First-principles data

compound  system  theory  remark  molecular adsorption energy (negative if bound) [eV]
a-SiO2 with an OH site density of 4.1 sites/nm²  triisobutylaluminium adsorbed on a full inhibitor layer of (dimethylamino)trimethylsilane (bound by SiMe3(NMe2) + H* → SiC3H9* + C2H7N; 2.8 per nm²), supercell area of 1.45 nm²  optB88-vdW//r2SCAN+rVV10  not checked against measurements; one patch of a glass that a learned potential made; the slab has a lower form  -1.01
clean W(110)  tetrakis(dimethylamido)hafnium adsorbed on a full inhibitor layer of aniline (bound by aniline → C6H6N* + ½ H2; 2.7 per nm²), supercell area of 1.48 nm²  optB88-vdW//r2SCAN+rVV10  not checked against measurements  -1.12
a-HfO2 with an OH site density of 6.7 sites/nm²  HfCl4 adsorbed on a full inhibitor layer of butanoic acid (bound by nPrCOOH + OH* → C4H7O2* + H2O; 5.0 per nm²), supercell area of 1.19 nm²  ωB97M-V//r2SCAN+rVV10  not checked against measurements; one patch of a glass that a learned potential made  -0.53
bare TiN(100)  tricarbonyl(trimethylenemethane)ruthenium adsorbed on a full inhibitor layer of dichlorodimethylsilane (bound by SiMe2Cl2 → SiC2H6Cl* + Cl*; 1.7 per nm²), 1.78 nm² cell  r2SCAN+rVV10  not checked against measurements; its electronic state is in doubt  -1.07